{"formula": "Al1 C2 Nb5(013) surface", "sg": "Immm, orthorhombic", "xc": "r2SCAN", "remark": "perhaps lowered by a distortion", "surface energy [J/m2]": 2.06}
{"formula": "Ga4 Sb2 Sn1 Te1", "sg": "I-42m, tetragonal", "xc": "DD-r2SCANH with spin-orbit coupling", "excess of the least direct gap over the band gap by DD-r2SCANH [eV]": 0.00}
{"formula": "S2 Sn1", "sg": "P2_1/c, monoclinic", "xc": "rev-vdW-DF2", "net moment [μB/atom]": 0.00}
{"formula": "In3 Te2", "sg": "R-3m, rhombohedral", "case": "Ar in an interstitial position (Ar_i)", "xc": "r2SCAN+rVV10", "change of the cell's net moment with one Ar atom added [μB]": 0.00}